RPBE//rev-vdW-DF2 gives BH3 on F-precovered Mo(110) (7.1 F/nm²) (surface cell area 1.12 nm²) (remark: the same calculation in rev-vdW-DF2 missed its lab check on clean surfaces; the layer rearranges into a higher form than its reference, and a lower one may exist) an adsorption energy, with more negative values meaning stronger binding of -1.56 eV and an adsorption energy penalty vs. the clean surface (positive = weaker binding) of 0.88 eV.

rev-vdW-DF2//r2SCAN+rVV10 predicts that SiMe3Cl adsorbed on bare rutile TiO2(110) (molecularly adsorbed at 0.87 per nm²) (remark: not checked against measurements; depends on the slab's thickness; at best metastable, as a reacted form is lower in r2SCAN+rVV10) has an Ead (negative values indicate attraction to the surface) of -0.78 eV.

r2SCAN+rVV10//rev-vdW-DF2 gives RuOF2 on Ru(0001) (remark: the same calculation in rev-vdW-DF2 missed its lab check; may be bound too weakly, as this method favours another spin; some starts fell apart, so it may be short-lived) an adsorption energy, with more negative values meaning stronger binding of -4.64 eV and a ΔEf [Ru(s), HF(g), H2O(g), H2(g) reference] of -0.04 eV.

ωB97M-V//r2SCAN+rVV10 gives SiCl2 adsorbed on α-cristobalite SiO2(101) with 4.9 single silanols per nm² (coverage 0.61 per nm², intact) (remark: the same calculation in r2SCAN+rVV10 missed its lab check; at best metastable, as a reacted form is lower in r2SCAN+rVV10) an Ead (negative values indicate attraction to the surface) of -0.83 eV.

r2SCAN+rVV10 in VASP predicts that AlMe3 adsorbed on Si0.5Ge0.5(100)-(2×1), with one Cl on each dimer atom (molecularly adsorbed at 0.82 per nm²) (remark: not checked against measurements; one random arrangement of the alloy; counts from the monomer, though the vapour can be largely dimers; at best metastable, as a reacted form is lower in r2SCAN+rVV10) has an Ead (negative values indicate attraction to the surface) of -0.43 eV.

r2SCAN+rVV10 predicts that H2S adsorbed at bare 4H-SiC (11-20) (molecularly adsorbed at 0.93 per nm²) (remark: this method missed its lab check; at best metastable, as a reacted form is lower in r2SCAN+rVV10) has an Ead (negative values indicate attraction to the surface) of -1.18 eV.

RPBE-D3//r2SCAN+rVV10 gives SiH2(NMe2)2 adsorbed on bare Si(100), with buckled dimers (p(2×2)) (coverage 0.85 per nm², intact) (remark: the same calculation in r2SCAN+rVV10 missed its lab check; partly dissociated, with a bond stretched by over 18%) an Ead (negative values indicate attraction to the surface) of -2.10 eV.

optB88-vdW//rev-vdW-DF2 predicts that CH4 adsorbed on Si-terminated MnP-type RhSi(011) (axes b < a < c) (remark: the same calculation in rev-vdW-DF2 missed its lab check) has an adsorption energy, with more negative values meaning stronger binding of -0.20 eV.

vdW-DF2 predicts that N* on clean RuO2(110) (0.85/nm² coverage) (remark: the same calculation in r2SCAN+rVV10 missed its lab check; at best metastable, as a reacted form is lower in r2SCAN+rVV10) has an Ead (negative values indicate attraction to the surface) of -3.87 eV and an adsorption energy using one-half the total energy of free N2 as the zero of 1.25 eV.

rev-vdW-DF2//r2SCAN+rVV10 gives AlCl3/a-HfO2 with 6.7 surface OH groups per nm² (molecularly adsorbed at 0.84 per nm²) (remark: not checked against measurements; one small patch, and a learned potential made the glass; counts from the monomer, though the vapour can be largely dimers; a bond of the surface opens) an Ead (negative values indicate attraction to the surface) of -2.64 eV.

rev-vdW-DF2//r2SCAN+rVV10 predicts that clean alpha-phase Al2O3(0001) substrate after SiH2 adsorption (molecularly adsorbed at 0.73 per nm²) (remark: not checked against measurements; at best metastable, as a reacted form is lower in r2SCAN+rVV10) has an Ead (negative values indicate attraction to the surface) of -2.27 eV.

RPA+rSE@PBEsol//r2SCAN+rVV10 gives SiH4 on hydroxylated β-Ga2O3(010) carrying 5.8 on-top and 5.8 bridging OH groups per square nanometre (molecularly adsorbed at 0.73 per nm²) (remark: not checked against measurements) an Ead (negative values indicate attraction to the surface) of -0.32 eV.

RPBE-D3//r2SCAN+rVV10 predicts that iPrOH adsorbed on Ge(100)-(2×1), with one Cl on each dimer atom (molecularly adsorbed at 0.78 per nm²) (remark: not checked against measurements) has an Ead (negative values indicate attraction to the surface) of -0.29 eV.

rev-vdW-DF2 gives CH4 adsorbed on Si-terminated C49-TiSi2(021) (axes a < c < b) (remark: this method missed its lab check) an adsorption energy, with more negative values meaning stronger binding of -0.13 eV.

RPBE//rev-vdW-DF2 gives AlH2(CH3CH(CH3)O) adsorbed on Al-terminated γ-TiAl(110) (remark: the same calculation in rev-vdW-DF2 missed its lab check; some starts fell apart, so it may be short-lived) an adsorption energy, with more negative values meaning stronger binding of -1.61 eV and a ΔEf [Al(s), CH4(g), H2O(g), H2(g) reference] of 1.13 eV.

HSE06-D3//r2SCAN+rVV10 predicts that NH3* on bixbyite Y2O3(111) fluorinated to 9.3 F per nm² (molecularly adsorbed at 0.52 per nm²) (remark: not checked against measurements; one of several forms of this termination) has an Ead (negative values indicate attraction to the surface) of -0.98 eV.

r2SCAN+rVV10 in VASP gives NEt3 adsorbed on bare monoclinic WO3(001) (molecularly adsorbed at 0.92 per nm²) an Ead (negative values indicate attraction to the surface) of -0.88 eV.

rev-vdW-DF2//r2SCAN+rVV10 predicts that EtSH adsorbed on amorphous Si3N4 with 4.3 NH2 and 4.3 NH per nm² (molecularly adsorbed at 0.86 per nm²) (remark: not checked against measurements; one small patch, and a learned potential made the glass; the surface is metastable, as it has a lower form) has an Ead (negative values indicate attraction to the surface) of -0.62 eV.

r2SCAN+rVV10//rev-vdW-DF2 gives Al(CH3CH(CH2)CH3)2(dmap) adsorbed on Al-terminated θ-CuAl2(001) (dmap: 1-dimethylamino-2-propoxide) (remark: the same calculation in rev-vdW-DF2 missed its lab check) an adsorption energy, with more negative values meaning stronger binding of -1.74 eV and a formation energy relative to Al(s), CH4(g), H2O(g), NH3(g) and H2(g) of 7.46 eV.

r2SCAN+rVV10 predicts that TiCl4/wz-ZnO(10-10) (clean) (molecularly adsorbed at 0.75 per nm²) (remark: not checked against measurements; at best metastable, as a reacted form is lower in r2SCAN+rVV10) has an Ead (negative values indicate attraction to the surface) of -3.33 eV.

r2SCAN+rVV10 predicts that W(CO)6 adsorbed on bare Cu2O(111) (coverage 0.81 per nm², intact) (remark: not checked against measurements; the surface is metastable, as it has a lower form; a bond of the surface opens) has an Ead (negative values indicate attraction to the surface) of -1.37 eV.

r2SCAN+rVV10//rev-vdW-DF2 gives chlorine adatom on the (110) face of CoAl with both aluminum and cobalt in the terminating layer (remark: the same calculation in rev-vdW-DF2 missed its lab check; the slab's lower magnetic state isn't used) an adsorption energy, with more negative values meaning stronger binding of -3.99 eV and a ΔEf [HCl(g)/H2(g) reference] of -1.72 eV.

HSE06-D3//r2SCAN+rVV10 gives adsorbed MoF6 on an isolated S-deficient MoS2 monolayer, one out of every 16 upper-face S atoms being absent (molecularly adsorbed at 0.72 per nm²) (remark: not checked against measurements; the gap nearly closes, so it's sensitive to the cell and method) an Ead (negative values indicate attraction to the surface) of -0.50 eV.

rev-vdW-DF2 gives iodine adatom on the (110) surface of tungsten (remark: this method missed its lab check) an adsorption energy, with more negative values meaning stronger binding of -3.64 eV and a ΔEf [HI(g)/H2(g) reference] of -2.51 eV.

optB88-vdW//rev-vdW-DF2 predicts that AlH3(N(CH3)3) adsorption on Al/Ni-terminated NiAl(110) (remark: the same calculation in rev-vdW-DF2 missed its lab check) has an adsorption energy, with more negative values meaning stronger binding of -1.83 eV and a ΔEf [Al(s), CH4(g), NH3(g), H2(g) reference] of 0.56 eV.

vdW-DF2 gives SiH3(NMe2) adsorbed on bare Ta(110) (molecularly adsorbed at 0.81 per nm²) (remark: the same calculation in r2SCAN+rVV10 missed its lab check; at best metastable, as a reacted form is lower in r2SCAN+rVV10) an Ead (negative values indicate attraction to the surface) of -1.60 eV.

RPBE-D3//r2SCAN+rVV10 gives H2S adsorbed on hydroxylated rutile SnO2(110), with 4.7 terminal OH and 4.7 bridging OH per nm² (coverage 0.78 per nm², intact) (remark: not checked against measurements; depends on the slab's thickness) an Ead (negative values indicate attraction to the surface) of -0.35 eV.

ωB97M-V//r2SCAN+rVV10 gives N* on clean MgO(100) (0.71/nm² coverage) (remark: not checked against measurements) an Ead (negative values indicate attraction to the surface) of -0.82 eV and an adsorption energy using one-half the total energy of free N2 as the zero of 4.19 eV.

RPBE-D3//r2SCAN+rVV10 gives XeF2 adsorbed on single-layer WSe2 without a substrate (molecularly adsorbed at 0.66 per nm²) (remark: not checked against measurements) an Ead (negative values indicate attraction to the surface) of -0.28 eV.

rev-vdW-DF2//r2SCAN+rVV10 gives HfCl4 adsorbed on bare InAs(110) (coverage 0.64 per nm², intact) (remark: the same calculation in r2SCAN+rVV10 missed its lab check) an Ead (negative values indicate attraction to the surface) of -0.96 eV.

optB88-vdW//rev-vdW-DF2 predicts that SiH2F2 on Ni/Si-terminated NiSi(111) (remark: the same calculation in rev-vdW-DF2 missed its lab check) has an adsorption energy, with more negative values meaning stronger binding of -0.32 eV and a formation energy E_f with respect to gaseous HF, SiH4 and H2 of -2.91 eV.

rev-vdW-DF2 gives SiCl3CH2CHCH2 adsorbed on Si-terminated PtSi(011) (axes b < a < c) (remark: this method missed its lab check) an adsorption energy, with more negative values meaning stronger binding of -1.79 eV and a formation energy with CH4(g), SiH4(g), HCl(g) and H2(g) as reference species of -1.36 eV.